Simulation summary

According to r2SCAN+rVV10, the reaction O-H* + Ru(cymene)(chd) → O-Ru(chd)(cymene·H)* (Ru(cymene)(chd) = (1,3-cyclohexadiene)(p-cymene)ruthenium) at a full inhibitor layer of bis(dimethylamino)dimethylsilane (bound by SiMe2(NMe2)2 + H* → SiC4H12N* + C2H7N; 0.7 per nm²) on SiOCH, modeled as methylated amorphous SiO2 with 2.8 Si-CH3 and 1.4 OH per nm² (1.45 nm² supercell) (remark: an unconfirmed saddle; one patch of a glass that a learned potential made; the slab may have a lower form) has a TS bond length of the reacting H–C pair of 1.38 Å, a TS bond length of the reacting Ru–O pair of 2.13 Å, a TS bond length of the reacting O–H pair of 1.25 Å and a TS bond length of the reacting Ru–C pair of 3.25 Å.